- Si2Cl6 adsorbed on bare rutile-phase SnO2(110), intact molecule, surface coverage 0.78 nm^-2: r2SCAN+rVV10 (remark: at best metastable, as a reacted form is lower in r2SCAN+rVV10) deformation energy of the surface 0.05 eV, deformation energy of the adsorbate 0.07 eV, interaction energy of the deformed adsorbate and surface -1.16 eV, nonlocal dispersion term of the adsorption energy -0.52 eV
- AlMe2Cl adsorbate on pristine Pt(111), intact molecule, surface coverage 0.94 nm^-2: r2SCAN+rVV10 (remark: partly dissociated, with a bond stretched by over 18%) deformation energy of the surface 0.47 eV, deformation energy of the adsorbate 4.59 eV, interaction energy of the deformed adsorbate and surface -7.78 eV, nonlocal dispersion term of the adsorption energy -0.57 eV
- MoF6 adsorbed on amorphous Al2O3 with 7.2 F per nm², intact molecule, surface coverage 0.90 nm^-2: r2SCAN+rVV10 (remark: one small patch, and a learned potential made the glass; the surface is metastable, as it has a lower form; at best metastable, as a reacted form is lower in r2SCAN+rVV10) deformation energy of the surface 0.24 eV, deformation energy of the adsorbate 0.24 eV, interaction energy of the deformed adsorbate and surface -1.25 eV, nonlocal dispersion term of the adsorption energy -0.25 eV
- NH3 adsorbed on Ge(100)-(2×1), with one H on each dimer atom, coverage 0.78 per nm², intact: r2SCAN+rVV10 deformation energy of the surface 0.01 eV, deformation energy of the adsorbate 0.00 eV, interaction energy of the deformed adsorbate and surface -0.28 eV, nonlocal dispersion term of the adsorption energy -0.12 eV, zero-point energy change on adsorption 0.04 eV, highest harmonic wavenumber of the adsorbate 3580 cm-1
- atomic Cl adsorbed on bare bixbyite In2O3(111), adsorbate density 0.56 nm^-2: r2SCAN+rVV10 deformation energy of the surface 1.21 eV, interaction energy of the deformed adsorbate and surface -3.33 eV, nonlocal dispersion term of the adsorption energy -0.17 eV, zero-point energy change on adsorption 0.03 eV, highest harmonic wavenumber of the adsorbate 226 cm-1
- GaCl3 adsorbed on Si(100)-(2×1), with one OH and one H on each dimer, and every OH on the same side of the row, coverage 0.85 per nm², intact: r2SCAN+rVV10 deformation energy of the surface 0.30 eV, deformation energy of the adsorbate 0.36 eV, interaction energy of the deformed adsorbate and surface -2.20 eV, nonlocal dispersion term of the adsorption energy -0.33 eV, zero-point energy change on adsorption 0.02 eV, highest harmonic wavenumber of the adsorbate 434 cm-1
- clean C54-TiSi2(001) with adsorbed TaCl5, intact molecule, surface coverage 0.64 nm^-2: r2SCAN+rVV10 (remark: the thin slab distorts; the surface is metastable, as it has a lower form; at best metastable, as a reacted form is lower in r2SCAN+rVV10) deformation energy of the surface 0.52 eV, deformation energy of the adsorbate 3.66 eV, interaction energy of the deformed adsorbate and surface -9.28 eV, nonlocal dispersion term of the adsorption energy -0.70 eV, zero-point energy change on adsorption 0.01 eV, highest harmonic wavenumber of the adsorbate 350 cm-1
- CH3CH2SH(ads) on the clean (10-10) face of AlN, intact molecule, surface coverage 1.08 nm^-2: r2SCAN+rVV10 (remark: at best metastable, as a reacted form is lower in r2SCAN+rVV10) deformation energy of the surface 0.13 eV, deformation energy of the adsorbate 0.05 eV, interaction energy of the deformed adsorbate and surface -1.60 eV, nonlocal dispersion term of the adsorption energy -0.27 eV
- SiH2(NMe2)2 adsorbed on bare CoSi2(111), ending in a Si-Co-Si trilayer, intact molecule, surface coverage 0.91 nm^-2: r2SCAN+rVV10 (remark: partly dissociated, with a bond stretched by over 18%) deformation energy of the surface 0.30 eV, deformation energy of the adsorbate 4.67 eV, interaction energy of the deformed adsorbate and surface -7.37 eV, nonlocal dispersion term of the adsorption energy -0.75 eV
- TiCl4 adsorbate on a fluorinated anatase TiO2(101) slab with 5.2 nm⁻² terminal F and 5.2 nm⁻² bridging F, intact molecule, surface coverage 0.86 nm^-2: r2SCAN+rVV10 deformation energy of the surface 0.00 eV, deformation energy of the adsorbate 0.00 eV, interaction energy of the deformed adsorbate and surface -0.39 eV, nonlocal dispersion term of the adsorption energy -0.29 eV, zero-point energy change on adsorption 0.01 eV, highest harmonic wavenumber of the adsorbate 506 cm-1
- 3-hexyne adsorbed on bare W(110), intact molecule, surface coverage 0.88 nm^-2: r2SCAN+rVV10 deformation energy of the surface 0.11 eV, deformation energy of the adsorbate 3.38 eV, interaction energy of the deformed adsorbate and surface -8.53 eV, nonlocal dispersion term of the adsorption energy -0.68 eV
- HNMe2 adsorbed on a free sheet of graphene, coverage 0.77 per nm², intact: r2SCAN+rVV10 deformation energy of the surface 0.00 eV, deformation energy of the adsorbate 0.00 eV, interaction energy of the deformed adsorbate and surface -0.31 eV, nonlocal dispersion term of the adsorption energy -0.19 eV
- MoO2Cl2 adsorbed on hydroxylated wurtzite ZnO(0001), with 5.6 bridging OH per nm², coverage 0.92 per nm², intact: r2SCAN+rVV10 (remark: partly dissociated, with a bond stretched by over 18%; the slab has an unscreened polarization field; a bond of the surface opens) deformation energy of the surface 3.78 eV, deformation energy of the adsorbate 3.14 eV, interaction energy of the deformed adsorbate and surface -10.61 eV, nonlocal dispersion term of the adsorption energy -0.48 eV, zero-point energy change on adsorption 0.03 eV, highest harmonic wavenumber of the adsorbate 1017 cm-1
- NO adsorbed on a bare NiSi(010) slab, Pnma convention with the shortest lattice constant along b, intact molecule, surface coverage 0.89 nm^-2: r2SCAN+rVV10 (remark: the thin slab distorts; the surface is metastable, as it has a lower form; at best metastable, as a reacted form is lower in r2SCAN+rVV10) deformation energy of the surface 0.77 eV, deformation energy of the adsorbate 2.52 eV, interaction energy of the deformed adsorbate and surface -5.96 eV, nonlocal dispersion term of the adsorption energy -0.19 eV, zero-point energy change on adsorption 0.06 eV, highest harmonic wavenumber of the adsorbate 799 cm-1
- atomic F adsorbed on bare cubic TaN(100), distorted, adsorbate density 0.65 nm^-2: r2SCAN+rVV10 (remark: distant slab atoms move, so it may depend on the cell's size; the thin slab distorts; the surface is metastable, as it has a lower form) deformation energy of the surface 0.33 eV, interaction energy of the deformed adsorbate and surface -6.26 eV, nonlocal dispersion term of the adsorption energy -0.06 eV, zero-point energy change on adsorption 0.06 eV, highest harmonic wavenumber of the adsorbate 561 cm-1
- SiMe4 adsorbed on Ru(0001), with a quarter layer of O in hcp hollows (2×2), intact molecule, surface coverage 0.99 nm^-2: r2SCAN+rVV10 deformation energy of the surface 0.02 eV, deformation energy of the adsorbate 0.11 eV, interaction energy of the deformed adsorbate and surface -0.95 eV, nonlocal dispersion term of the adsorption energy -0.46 eV